Al8SbAs7 (F-43m), K_i defect, ordered compound, μ_i set to the pure elements / rev-vdW-DF2 with HSE06 band edges (remark: a lower state may be missing; not checked against measurements) / formation energy (E_F = E_g/2) 2.18 eV / most stable charge state with the Fermi level at midgap 1 e
initially adsorbate-free Ru(10-10) slab with O added at an areal density of 13.1 nm⁻², recoil ejection of RuO from the surface, recoil of 10.74 eV along the outward normal given to the entire RuO group with the ligands it shares with neighbours, 8 Ru–Ru, 2 Ru–O and 2 O–Ru surface bonds, Ru 1.59 Å beneath the top atom, cell area 0.92 nm², 0 K, one trajectory / r²SCAN molecular dynamics / normal component of the RuO kinetic energy after 13.91 fs 8.74 eV / normal component of the RuO kinetic energy after 27.79 fs 7.09 eV / normal component of the RuO kinetic energy after 42.79 fs 6.09 eV / normal component of the RuO kinetic energy after 59.58 fs 4.42 eV / normal component of the RuO kinetic energy after 80.44 fs 2.67 eV / normal component of the RuO kinetic energy after 107.44 fs 1.29 eV
amorphous Al2O3 slab bearing 7.2 OH per square nanometer of surface, band of the Hf-Cl stretch of Cl bonded to Hf (one mode per cell) at the reacting site after the step O-H* + HfCl4 → O-HfCl3* + HCl, supercell cross-section 1.1 nm² / PBEsol (remark: not checked against measurements; one small patch, and a learned potential made the glass; other bonds also changed, which the equation doesn't show; the product may have lower forms; less sure, as it couples to atoms that were held) / infrared intensity I_⊥ (per cell, field perpendicular to the surface plane) 15 km/mol
Si(100)-(2×1), with one H on each dimer atom, N atom (in NO; bonded to O, and to 2 Si of the surface) of reacted NO (inserted into a surface Si-Si bond), coverage 0.85 per nm² / HSE06 ΔSCF on r²SCAN+rVV10 geometries (remark: its lab check passed, but had no case like this; other products may be lower; less sure, as electrons probably drifted into a level that the hole pulls down) / N 1s core-level binding energy (CLBE, from the surface's pre-adsorption vacuum level, aligned to one measured peak) 403.99 eV
Ti2AlN (P63/mmc), Nb migration by the vacancy mechanism, on Al's site, paired with a vacancy of Al / r²SCAN (remark: this method missed its lab check) / activation energy of diffusion at a fixed vacancy concentration 0.93 eV
gas-phase silylation TaH3Cp2 + SiH4 → TaH2(SiH3)Cp2 + H2 / ωB97X-D3(BJ) / ΔS of reaction at 1 bar and 298 K -21.3 J/(mol K) / ΔZPE of reaction -7.2 kJ/mol
monoclinic HfO2(-111) with hydroxyl coverages of 2.3 OH/nm² (terminal) and 2.3 OH/nm² (bridging), reaction O-H* + Ga(NMe2)3 → O-Ga(NMe2)2* + HNMe2 (first ligand exchange), periodic surface cell, 1.31 nm² / r²SCAN+rVV10 (remark: the reference surface relaxed to a lower form; the surface rearranged as it relaxed) / zero-point vibrational contribution to the activation energy out of the adsorbed precursor state -0.15 eV / zero-point correction to E_TS, with the separated reactants as the zero of energy -0.10 eV / ZPE correction to the adsorption energy of the unreacted adsorbed state 0.05 eV / zero-point vibrational energy (ZPVE) correction to the reaction energy between separated reactants and separated products -0.01 eV
AlAs (F-43m) with Si replacing 3.12% of the Al atoms (6.8×10²⁰ cm⁻³), periodically repeated neutral dopants, lattice constants fixed at the undoped r2SCAN values, no SOC / r²SCAN (remark: not checked against measurements) / number of delocalised electrons contributed per dopant 1
wurtzite GaN (P63mc), Mn on Ga's site next to interstitial H, net spin 3 μB at charge +2 and 4 μB at charge +1 / HSE06 (remark: the pair isn't bound at some charges; the carrier changes its orbital on the way; from an extrapolated curve; such barriers missed their lab check, and real ones can be far lower) / classical electron capture barrier at charge +2 from the configuration coordinate diagram 1.62 eV
β-phase Si3N4 (0001) surface with areal densities of 6.0 NH2/nm² and 6.0 NH/nm², band of the antisymmetric deformation of CH3 bonded to O (4 modes per cell) at the reacting site after the step N-H* + Si(nPr)(OMe)3 → N-Si(nPr)(OMe)2* + MeOH, supercell cross-section 1.5 nm² / rev-vdW-DF2 (remark: such values missed their lab check in r2SCAN+rVV10; the product may have lower forms) / intensity-weighted mean harmonic frequency 1442 cm⁻¹
OH-terminated α-cristobalite SiO2(101) with 4.9 single Si-OH groups per nm², band of the O-H stretch of weakly hydrogen-bonded OH bonded to Si (the lower in wavenumber of 2 such; 3 modes per cell) at the reacting site before the step O-H* + Hf(OiPr)4 → O-Hf(OiPr)3* + iPrOH, supercell cross-section 1.6 nm² / PBEsol (remark: not checked against measurements; rough, from few k-points) / IR band intensity per simulation cell (sum over both field directions parallel to the surface) 1600 km/mol
the reaction CH2CCH* → CH2C* + CH* on Al-terminated Ni2Al3(10-11) / r²SCAN+rVV10//rev-vdW-DF2 (remark: the same calculation in rev-vdW-DF2 missed its lab check; a much lower path may exist) / activation energy from the adsorbed reactant 2.04 eV
Pca2_1 HfO2 (100) slab in vacuum (6 cation layers), polar axis c, 1×2 cell, bare, 1 Ta for Hf and 1 N for O per 51 Å² cell, dopants in the second cation layer / PBEsol on r²SCAN+rVV10 geometries (remark: the same calculation in r2SCAN+rVV10 missed its lab check; the doped film is only metastable; the doped film is only metastable with the dopants in the middle) / Ta segregation energy relative to the central layer of the film, negative for favorable segregation -0.187 eV per Ta
adsorbate-free Pt(111) surface, ordered monolayer of the amine C12H27N (R-NH2 → RNH2*, R = dodecyl), packing density 5 molecules/nm², 1 per supercell / optB88-vdW on rev-vdW-DF2 geometries (remark: not checked against measurements; noisy by about 0.05 eV) / Φ_bare 5.99 eV
reaction Ni(CH2CHCH2)(Cp)* → Ni(CH2CHCH)(Cp)* + H* on Ni/Si-terminated NiSi(111) precovered with 3.5 CH3 per nm², cell cross-section 1.16 nm^2 / rev-vdW-DF2 (remark: this method missed its lab check on clean surfaces' barriers; the layer rearranges into a higher form than its reference, and a lower one may exist; DFT didn't follow the whole path) / apparent activation energy relative to the gas-phase reactant -0.24 eV
bare AlN(10-10), ordered monolayer of the phosphonic acid C11H25O4P (R-PO(OH)2 → RPO3H* + H*, R = 11-hydroxyundecyl, H* on a surface anion), 2.59 molecules per nm², 2 per cell / BEEF-vdW on rev-vdW-DF2 geometries (remark: not checked against measurements; protons moved, so the layer isn't quite the equation's product) / energy of reaction per attached molecule starting from the unfunctionalised substrate and the gas (negative if downhill) -6.71 eV
the aqueous cleavage of the Ge-Ge bond of Ge(SiH3)2(OH)-GeH3 (a cluster model of SiGe) by HF2⁻, 3 further explicit waters, etchant at 1 mol/L, direct path with no adduct / LC-ωPBE-D3(BJ)/SMD//B3LYP-D4 (remark: this method missed its lab check; the change with temperature is unreliable; ωB97M-V's barriers for Ge and SiGe are far above those from measured etch rates) / log10(k_Eyring/s⁻¹) per bond at 80 °C with 1 mol/L etchant -10.5
ZrO2:Ce (Pca2₁, Ce on 12.5% of cation sites), (001) film, 0% biaxial strain, Zr28Ce4O64 SQS cell, homogeneous polarization switching via the tetragonal phase / r²SCAN+rVV10 (remark: not checked against measurements) / ferroelectric switching barrier 25.6 meV per formula unit / energy difference between the reversed and initial states at fixed dopant positions 3.0 meV per formula unit / spontaneous polarization P_s (half the switched charge along c) 47.6 μC cm⁻²
regular bond between Si and O near the interface of HfO2/SiO2/Si(110), 1.0 Å into the amorphous SiO2 from interface 1, the upper (110) face of Si against SiO2, total charge 0, reaction: among the atoms of Si-O + H2O, a step that breaks O-H and forms O-H, O-Hf and Si-O / r²SCAN+rVV10 (remark: one path at one site in one model; may include a change elsewhere in the stack; not checked against measurements) / relative energy of the initial state (zero: separated neutral site and H2O gas molecule) -0.04 eV / energy change from the isolated neutral site and gaseous H2O to the final state 0.29 eV
amorphous indium gallium oxide with an atomic In:Ga ratio of 1:1, O atom (neighbours Ga at 1.90 Å (which has 4 O), Ga at 1.96 Å (4 O), In at 2.13 Å (5 O)), quenched structure 8, no defects / LAK ΔSCF on r²SCAN geometries (remark: not checked against measurements; a learned potential made the glass) / E_B(O 1s) − ⟨E_B(O 1s, defect-free film)⟩ 0.23 eV
TaF5 adsorbed on Si-terminated TaSi2(10-12) precovered with 6.5 CH3 per nm², 1.53 nm² cell / rev-vdW-DF2 (remark: a rough estimate, and no saddle) / penetration barrier through the adlayer, relative to the gas-phase molecule 0.59 eV
the aqueous oxidation of the In-As bond of In(OH)2(H2O)-AsH2 (a cluster model of InAs) by Cl2, 3 further explicit waters, etchant at 1 mol/L, multistep oxidation / B3LYP-D4/C-PCM (remark: this method missed its lab check; another path, with a much lower barrier, may be taken instead; rough, as its top isn't a saddle; the metal has fewer neighbors than in many solids, so may react far more easily than its film; the metal may hold too few waters; ωB97M-V's barriers on metals are below measured ones) / Gibbs free energy increase at 25 °C between the two points that define the ωB97M-V barrier 6.0 kJ/mol
missing Mo atom near the interface between an amorphous SiO2 overlayer and monolayer MoS2, 3.1 Å into monolayer MoS2 from interface 1, site bonded to 6 S / r²SCAN+rVV10 (remark: one site in one model; includes a wider rearrangement of the stack; the carrier is trapped on other atoms nearby; a broken-symmetry spin state; the same calculation in HSE06 missed its lab check) / 0/-1 transition energy above the valence-band top of single-layer MoS2 0.69 eV / -1/-2 transition energy above the valence-band top of single-layer MoS2 1.25 eV
interstitial Ni in amorphous AlN, charge q = +1, E_F − E_VBM = E_g/2, mean of the per-cell minimum-energy sites / DD-PBE0 on r²SCAN geometries (remark: not checked against measurements; a learned potential made the glass) / E_sol (ref. free Ni atom) -2.90 eV